Compound; Symmetry; Theory; Remark; Result
alpha-GeSe; Pnma; r2SCAN+rVV10; -; "hole mass in the heaviest direction 1.59 mₑ; holes' distance to the next band at their edge 0.94 eV; electrons' least distance to the next band, among the states near their edge 1.28 eV; holes' least distance to the next band, among the states near their edge 0.36 eV; distance from the electrons' edge to the other spin's 0.00 eV; distance from the holes' edge to the other spin's 0.00 eV"
half-Heusler LiZnSb; -; r2SCAN; -; "hole mass in the heaviest direction 0.26 mₑ; holes' distance to the next band at their edge 0.00 eV; electrons' least distance to the next band, among the states near their edge 0.18 eV; holes' least distance to the next band, among the states near their edge 0.00 eV; distance from the electrons' edge to the other spin's 0.00 eV; distance from the holes' edge to the other spin's 0.00 eV"
BaSb2O4; P21/m; r2SCAN; -; "hole mass in the heaviest direction 34.69 mₑ; holes' distance to the next band at their edge 0.41 eV; electrons' least distance to the next band, among the states near their edge 0.31 eV; holes' least distance to the next band, among the states near their edge 0.08 eV; mean mass of the heavier carrier 1.66 mₑ; ratio of the heavier carrier's mean mass to the lighter one's 1.10"
FeGeO₃; P1̄; r2SCAN; -; "hole mass in the heaviest direction 5.08 mₑ; holes' distance to the next band at their edge 0.91 eV; electrons' least distance to the next band, among the states near their edge 0.08 eV; holes' least distance to the next band, among the states near their edge 0.81 eV"
MgIn₂Te₄; P4̄2m; r2SCAN+rVV10; -; "hole mass in the heaviest direction 0.85 mₑ; holes' distance to the next band at their edge 0.00 eV; electrons' least distance to the next band, among the states near their edge 0.00 eV; holes' least distance to the next band, among the states near their edge 0.00 eV"
LiSbS₂; Pna2₁; r2SCAN+rVV10; -; "hole mass in the heaviest direction 0.68 mₑ; holes' distance to the next band at their edge 0.39 eV; electrons' least distance to the next band, among the states near their edge 0.00 eV; holes' least distance to the next band, among the states near their edge 0.11 eV; mean mass of the heavier carrier 0.39 mₑ"
rhombohedral SbI₃; R3̄; r2SCAN+rVV10; -; "hole mass in the heaviest direction 2.68 mₑ; holes' distance to the next band at their edge 0.52 eV; electrons' least distance to the next band, among the states near their edge 0.01 eV; holes' least distance to the next band, among the states near their edge 0.12 eV; mean mass of the heavier carrier 2.16 mₑ"
CsCu₃S₂; P3̄m1; r2SCAN+rVV10; -; "hole mass in the heaviest direction 2.24 mₑ; holes' distance to the next band at their edge 0.00 eV; electrons' least distance to the next band, among the states near their edge 1.67 eV; holes' least distance to the next band, among the states near their edge 0.00 eV"
Na(H₂S)(SeH); C2/m; r2SCAN+rVV10; -; "hole mass in the heaviest direction 45.04 mₑ; holes' distance to the next band at their edge 0.31 eV; least vertical distance from the electrons' band to the next, near its edge 0.85 eV; holes' least distance to the next band, among the states near their edge 0.01 eV; distance from the electrons' edge to the other spin's 0.00 eV; distance from the holes' edge to the other spin's 0.00 eV"
Li₄CuCl₃; Pm3̄m; r2SCAN+rVV10; -; "hole mass in the heaviest direction 0.99 mₑ; holes' distance to the next band at their edge 0.60 eV; electrons' least distance to the next band, among the states near their edge 0.85 eV; holes' least distance to the next band, among the states near their edge 0.50 eV"
Sr₂LuIn₃O₈; Pmn2₁; r2SCAN; -; "hole mass in the heaviest direction 13.59 mₑ; holes' distance to the next band at their edge 0.04 eV; electrons' least distance to the next band, among the states near their edge 1.18 eV; holes' least distance to the next band, among the states near their edge 0.00 eV; distance from the electrons' edge to the other spin's 0.00 eV; distance from the holes' edge to the other spin's 0.00 eV"
BaMnZnP₂; I4̄m2; r2SCAN; -; "hole mass in the heaviest direction 0.77 mₑ; holes' distance to the next band at their edge 1.13 eV; electrons' least distance to the next band, among the states near their edge 0.02 eV; holes' least distance to the next band, among the states near their edge 0.96 eV"
TlCuO; Cmcm; r2SCAN; -; "hole mass in the heaviest direction 13.551 mₑ; holes' distance to the next band at their edge 0.19 eV; mean mass of the heavier carrier 1.50 mₑ"
Cd₂SiO₄; I4̄; a calculation of effective masses (r2SCAN on HSE06's structure, without spin-orbit coupling); or more; hole mass in the heaviest direction 50 mₑ
LuSeBr; Pmmn; a calculation of effective masses (r2SCAN on HSE06+D3's structure, without spin-orbit coupling); or more; hole mass in the heaviest direction 50 mₑ
InGaHfS₅; P3̄m1; r2SCAN+rVV10; or more; hole mass in the heaviest direction 50 mₑ
TlSbO₃; P3̄1c; r2SCAN; -; "hole mass in the heaviest direction 1.34 mₑ; holes' distance to the next band at their edge 1.14 eV; electrons' least distance to the next band, among the states near their edge 0.00 eV; holes' least distance to the next band, among the states near their edge 0.64 eV; distance from the electrons' edge to the other spin's 0.00 eV; distance from the holes' edge to the other spin's 0.00 eV"
NiCr₂S₄; C2/m; r2SCAN+rVV10; -; "hole mass in the heaviest direction 3.30 mₑ; holes' distance to the next band at their edge 0.89 eV; electrons' least distance to the next band, among the states near their edge 0.89 eV; holes' least distance to the next band, among the states near their edge 0.16 eV"
Bi₂MgTe₄; R3̄m; r2SCAN+rVV10; -; "hole mass in the heaviest direction 0.61 mₑ; density-of-states mass of the holes 0.43 mₑ; holes' distance to the next band at their edge 0.72 eV; holes' least distance to the next band, among the states near their edge 0.52 eV"
Zr₂CoIrBi₂; P4̄m2; r2SCAN+rVV10; -; "hole mass in the heaviest direction 0.91 mₑ; holes' distance to the next band at their edge 0.00 eV; electrons' least distance to the next band, among the states near their edge 0.68 eV; holes' least distance to the next band, among the states near their edge 0.00 eV; mean mass of the heavier carrier 1.38 mₑ"
MgGa₂SiN₄; Pmn2₁; r2SCAN; -; "hole mass in the heaviest direction 1.95 mₑ; holes' distance to the next band at their edge 0.24 eV; electrons' least distance to the next band, among the states near their edge 1.97 eV; holes' least distance to the next band, among the states near their edge 0.03 eV; distance from the electrons' edge to the other spin's 0.00 eV; distance from the holes' edge to the other spin's 0.00 eV"
tetragonal GeO₂; -; r2SCAN; -; "hole mass in the heaviest direction 1.88 mₑ; holes' distance to the next band at their edge 0.82 eV; electrons' least distance to the next band, among the states near their edge 4.07 eV; holes' least distance to the next band, among the states near their edge 0.72 eV"
La₃Si₆N₁₁; P4bm; r2SCAN; -; "hole mass in the heaviest direction 1.98 mₑ; holes' distance to the next band at their edge 0.22 eV; electrons' least distance to the next band, among the states near their edge 0.00 eV; holes' least distance to the next band, among the states near their edge 0.12 eV; distance from the electrons' edge to the other spin's 0.00 eV; distance from the holes' edge to the other spin's 0.00 eV"
Co2Si-type Sr₂Ge; -; r2SCAN+rVV10; -; "hole mass in the heaviest direction 2.65 mₑ; holes' distance to the next band at their edge 0.01 eV; electrons' least distance to the next band, among the states near their edge 0.35 eV; holes' least distance to the next band, among the states near their edge 0.00 eV; greatest mass of either carrier in any direction 2.65 mₑ"